r²SCAN+rVV10 run on amorphous GeS2, reaction Ge-S + H2 → Ge-H + H-S of one molecule with one Ge-S bond, at one 2.26 Å bond picked as typical, with the attacked Ge bonded to 4 S, and the leaving S to 2 Ge at an angle of 83° to the bond, at the transition state (remark: a learned potential made the glass) finished: Bader charge of the attacked Ge = 1.40 e, Bader charge of the leaving S = -0.77 e, Bader charge of the molecule's attacking H = -0.16 e, Bader charge of the transferred H = 0.12 e
r²SCAN+rVV10 run on GeSe₂ (amorphous), reaction Ge-Se + H2S → Ge-SH + H-Se of one molecule with one Ge-Se bond, single representative site in the absence of the molecule, bond length 2.39 Å, bond angle 80° at Se, nearest neighbors 4 Se for the attacked Ge and 2 Ge for the leaving Se (remark: a learned potential made the glass) finished: Bader charge of the attacked Ge = 1.00 e, Bader charge of the leaving Se = -0.51 e
r²SCAN+rVV10 run on amorphous GeSe, reaction Ge-Ge + NH3 → Ge-NH2 + H-Ge of one molecule with one Ge-Ge bond, at one 2.47 Å bond picked as typical, with the attacked Ge bonded to 2 Se and 2 Ge, and the leaving Ge to 2 Se and 2 Ge at angles of 91°, 102° and 151° to the bond, in the product (remark: a learned potential made the glass) finished: Bader charge of the attacked Ge = 0.97 e, Bader charge of the leaving Ge = 0.84 e, Bader charge of the molecule's N = -1.36 e, Bader charge of the transferred H = -0.23 e